PBEsol gives orthorhombic NdOsRhB2 in Fdd2, no. 43 a direction-averaged CLTE (PBEsol, full QHA, T = 300 K) of 5.4 10⁻⁶/K, a degree of compensation of positive thermal expansion by NTE modes at T = 300 K, calculated with PBEsol of 0.0 % and an absolute value of the mean linear thermal expansion coefficient at 300 K (PBEsol) of 5.3 10⁻⁶/K.
PBEsol predicts that GdRh3B2 in P6/mmm has a direction-averaged CLTE (PBEsol, full QHA, T = 300 K) of 10.2 10⁻⁶/K and a degree of compensation of positive thermal expansion by NTE modes at T = 300 K, calculated with PBEsol of 0.0 %.